Calculated properties

compound & space group & system & lab value & method & remark & result \\
\hline
spiroffite-type Co$_2$Te$_3$O$_8$ & - & - & - & r2SCAN+U and PBEsol+U & - & static dielectric constant ε$_0$ 15.8 \\
rhombohedral RbLuS$_2$ & R-3m, rhombohedral & - & - & r2SCAN+rVV10 and r2SCAN & - & wavenumber ν̃ of the most intense IR line 183 cm-1; I$_{IR}$ of the strongest band 1025 km/mol; sum of infrared (IR) band intensities 1293 km/mol; maximum polar LO phonon wavenumber 301 cm-1 \\
CuHg2AlS4 & I-4 & - & - & r²SCAN & signs depend on the cell's orientation & piezoelectric modulus d$_{14}$ -14.6 pC/N; piezoelectric modulus d$_{15}$ 1.3 pC/N; piezoelectric modulus d$_{31}$ -0.4 pC/N; piezoelectric modulus d$_{36}$ -16.4 pC/N \\
SrFe3O(PO4)3 & P21/m & - & - & r2SCAN+U and HSE06 & - & maximum polar LO phonon wavenumber 1234 cm-1 \\
wurtzite GaSb & P63mc & electrons & - & HSE06 + spin-orbit coupling & - & Seebeck coefficient (1e+18 cm⁻³ doping, 300 K) -290 μV/K; Seebeck coefficient (1e+19 cm⁻³ doping, 300 K) -113 μV/K; Seebeck coefficient (1e+20 cm⁻³ doping, 300 K) -76 μV/K \\
Ga2GeSe & I-42d & - & - & r2SCAN + spin-orbit coupling & The undoped crystal's own electrons and holes change the coefficient by 10 μV/K or more up to 10¹⁸ per cm³ at 900 K, and the second set's often at heavier doping and lower temperature too. Those values hang on the gap, and on giving electrons and holes the same relaxation time. r2SCAN usually makes a gap too narrow. HSE06 gives these bands a gap of 1.14 eV & Seebeck coefficient S (undoped, DOS scattering, 600 K) -582 μV/K; Seebeck coefficient S (undoped, DOS scattering, 900 K) -367 μV/K \\
orthorhombic TbNiGe$_2$ & Cmcm, orthorhombic & - & - & r²SCAN & - & ⟨v_F²⟩^(1/2) 0.60 ×10⁶ m/s; Allen–Dynes logarithmically averaged phonon energy 14 meV; α²F(ω)/ω-weighted RMS phonon energy 17 meV; electron-phonon coupling constant λ times mean square phonon energy 130 meV²; λ-weighted median phonon energy 13 meV; high-energy cut-off of the phonon spectrum 36 meV \\
monoclinic BaMo$_2$O$_4$(PO$_4$)$_2$ & P2$_1$/c, monoclinic & calculated at 300 K & - & r²SCAN & - & phononic part of the thermal conductivity for heat flow along the crystallographic a axis 3.2 W m⁻¹ K⁻¹; lattice contribution to the b-axis thermal conductivity 1.8 W m⁻¹ K⁻¹; κ$_L$,c 1.8 W m⁻¹ K⁻¹ \\
beta-MgCl$_2$ & - & - & MgCl2 (chloromagnesite): refractive index 1.675 (at 589 nm, single tabulated index) & r2SCAN and r2SCAN+rVV10 & - & clamped-ion dielectric permittivity ε(∞) 2.76; ionic dielectric constant 2.44; refractive index 1.66; refractive index anisotropy (Δn) 0.067; reflectance R (hν < E$_g$) 0.062; α$_e$ 5.85 Å³ per formula unit \\
MnCo8 & I4/mmm & - & - & GGA-PBEsol & - & spin-resolved plasma frequency (majority channel) 4.5 eV; electron-phonon coupling strength in the majority-spin channel 0.20; electron–phonon transport coupling constant λ$_{tr}$ for majority-spin carriers 0.18; plasma frequency of the minority-spin carriers 3.0 eV; minority-spin DOS at E$_F$ 0.94 per eV per atom; minority-spin electron-phonon coupling constant λ 0.80 \\
gamma-PdCl$_2$ & - & calculated at 300 K & - & r2SCAN+rVV10 & - & 3rd-order/2nd-order force ratio in percent for thermal displacements with classical statistics 18; percent of heat-carrying phonon scattering due to four-phonon processes 18; percentage of lattice thermal conductivity from wave-like tunnelling 1 \\
monoclinic Ba$_3$B$_2$S$_6$ & C2/c, monoclinic & - & - & r2SCAN+rVV10 & - & formation enthalpy -1.68 eV per atom \\
Si7C & P-43m & holes & - & HSE06 + spin-orbit coupling & - & maximum S²σ/τ at 300 K 13 ×10¹⁰ W/(m K² s); maximum S²σ/τ at 600 K 42 ×10¹⁰ W/(m K² s); maximum S²σ/τ at 900 K 87 ×10¹⁰ W/(m K² s) \\
SrCo3(CO3)4 & R3 & - & - & r2SCAN+U & - & rms vibrational amplitude of strontium along a single axis at T = 0 K 0.043 Å; rms vibrational amplitude of cobalt along a single axis at T = 0 K 0.043 Å; rms vibrational amplitude of carbon along a single axis at T = 0 K 0.051 Å; rms vibrational amplitude of oxygen along a single axis at T = 0 K 0.062 Å \\
monoclinic Ag$_2$HgSiSeS$_3$ & Cm, monoclinic & holes & - & r2SCAN + spin-orbit coupling & The undoped crystal's own electrons and holes change the coefficient by 10 μV/K or more up to 10¹⁸ per cm³ at 600 K and up to 10¹⁹ at 900 K, and the second set's often at heavier doping and lower temperature too. Those values, of which some even have their sign reversed, hang on the gap, and on giving electrons and holes the same relaxation time. r2SCAN usually makes a gap too narrow. HSE06 gives these bands a gap of 1.33 eV & Seebeck coefficient (1e+18 cm⁻³ doping, 600 K) 639 μV/K; Seebeck coefficient (1e+19 cm⁻³ doping, 600 K) 462 μV/K; Seebeck coefficient (1e+20 cm⁻³ doping, 600 K) 267 μV/K; Seebeck coefficient (1e+21 cm⁻³ doping, 600 K) 102 μV/K \\
tetragonal Fe$_5$Ir & P4/mmm, tetragonal & - & - & GGA-PBEsol & - & current-weighted electron mean free path at 300 K 5.8 nm; transport spin polarization P (majority minus minority) 64 % \\